Computed values

Compound, Space group, Method, Remark, Calculated lowest direct bandgap [eV]
Pb3SnTe5Zn, "R3m, no. 160", HSE06 hybrid DFT, doubtful: the gap is so narrow that the bands may be crossed or inverted, 0.688